reaction Ru(PhEt)(chd)* → Ru(chd)* + PhEt* on Ru(10-15), PhEt: ethylbenzene, chd: 1,3-cyclohexadiene
functional: optB88-vdW//rev-vdW-DF2
remark: the same calculation in rev-vdW-DF2 missed its lab check; a bond is so stretched that an adsorbate may be little more than its pieces; the barrier may be too low, as DFT didn't follow the whole path
activation energy from the adsorbed reactant: 0.07 eV

loss of one H atom from adsorbed Si<sub>2</sub>H<sub>6</sub> to the Mo(110) surface, leaving SiH<sub>3</sub>SiH<sub>2</sub>* and H*, at a fluorine precoverage of 10.7 atoms per nm², 1.12 nm² cell
functional: RPBE//rev-vdW-DF2
remark: the layer rearranges into a higher form than its reference, and a lower one may exist; an adsorbed state may be short-lived; it may split as it lands; the layer has a lower arrangement that the search missed; the reactant is unbound in this method, so this means little
activation energy from the adsorbed reactant: 0.15 eV

SiCl<sub>3</sub>I(ads) → SiCl<sub>3</sub>(ads) + I(ads) on hexagonal MoSi<sub>2</sub>(10-11) (Si termination)
functional: rev-vdW-DF2
remark: this method missed its lab check
activation energy from the adsorbed reactant: 0.32 eV
transition-state energy referenced to the vapor-phase reactant: -0.22 eV

the reaction Ti(CH3NCH2)(N(CH3)2)3* → Ti(N(CH3)2)3* + CH3NCH2* on Si-terminated C49-TiSi2(021) (axes a < c < b)
functional: rev-vdW-DF2
remark: this method missed its lab check; the saddle has no imaginary mode on a rigid slab; the barrier may be too low, as DFT didn't follow the whole path
activation energy from the adsorbed reactant: 1.24 eV

dissociation of adsorbed Rh(CH<sub>2</sub>CHCH<sub>2</sub>)<sub>3</sub> into adsorbed Rh(CH<sub>2</sub>CHCH<sub>2</sub>)<sub>2</sub>(CH<sub>2</sub>CHCH) and H on NH-precovered Rh(111) (3.8 NH per nm²), 1.57 nm² cell
functional: r2SCAN+rVV10//rev-vdW-DF2
remark: the same calculation in rev-vdW-DF2 missed its lab check on clean surfaces' barriers; the slab's lower magnetic state isn't used
activation energy from the adsorbed reactant: 0.82 eV

CHCCHCC* dissociation to CCCHCC* + H* on the NiAl(110) surface exposing both Al and Ni
functional: RPBE//rev-vdW-DF2
activation energy from the adsorbed reactant: 1.10 eV

the reaction Mo(NH2)Cl4* → Mo(HCl)(NH)Cl3* on Mo/N-terminated β-Mo2N(001)
functional: optB88-vdW//rev-vdW-DF2
remark: the same calculation in rev-vdW-DF2 missed its lab check
activation energy from the adsorbed reactant: 1.67 eV

CHCCHCC* dissociation to CCCHCC* + H* on the RhAl(110) surface exposing both Al and Rh
functional: RPBE//rev-vdW-DF2
activation energy from the adsorbed reactant: 1.06 eV